First-principles data

Mg2 N2 Ni1 (C2/m), +1.5% isotropic strain within the (001) plane by vdW-DF-cx => density of electronic states g(E) within roughly 0.2 eV on either side of the Fermi level 0.209 states/eV per atom
Ba2 La1 Nb1 O6 (C2/m), +2% [100] uniaxial strain by LDA => computed smallest direct gap 3.165 eV
In1 Mg1 Rh2 (Fm-3m) by PBEsol => density of electronic states g(E) within roughly 0.2 eV on either side of the Fermi level 0.336 states/eV per atom, mean Fermi speed 6.881 10⁵ m/s, isotropic shear modulus μ (Hill approximation) 78.16 GPa, VRH-averaged elastic modulus E 201.1 GPa, stiffness matrix element C11 231.2 GPa, stiffness matrix element C12 120.0 GPa
Cu1 Rb1 Se1 (I4/mmm) by PBEsol (remark: doubtful) => static relative permittivity 6.6
Ag1 Ni1 (Pm-3m) by HSE06 => density of electronic states g(E) within roughly 0.2 eV on either side of the Fermi level 0.834 states/eV per atom, spin polarization near the Fermi level -77.76 %, isotropic shear modulus μ (Hill approximation) 131.5 GPa, VRH-averaged elastic modulus E 322.5 GPa, stiffness matrix element C11 260.5 GPa, stiffness matrix element C12 164.4 GPa
Ta2AlC MAX phase (P63/mmc), -1% biaxial strain in the (11-20) plane by MS-PBEl => density of electronic states g(E) within roughly 0.2 eV on either side of the Fermi level 0.330 states/eV per atom, strain energy 3.687 meV per atom, half-trace of the in-plane stress tensor (compression negative) -4.006 GPa
Cd1 Hg1 Mg1 O4 Sn1 (Cm) by mBEEF (remark: doubtful: it includes the strain energy of another functional's geometry) => ΔHf -1.39 eV per atom
CdB2O4 (cadmium metaborate) (Cccm) by SCAN+rVV10 => V/N 9.3 A^3/atom
Fe1 Ta5 (P4/mmm) by PBEsol+DMFT => largest persistent d-electron local moment in the paramagnet 0.453 μ_B, largest equal-time local magnetic moment of any d shell 1.827 μ_B, ratio of the quasiparticle effective mass to the band mass 1.197
Al1 Ge1 Si1 Zr2 (Imm2) by HSE06 => Debye temperature derived from elastic moduli 469.2 K
Hg5 Se4 Te1 (R3m), -1.2% [0001] uniaxial strain by r²SCAN+D3(BJ)-ATM => V/N 30.2 A^3/atom
SiO2 (silicon(IV) oxide) (I-4) by HISS => computed energy band gap 8.40 eV [experiment: SiO2 (phase not stated): band gap = 8.95 eV]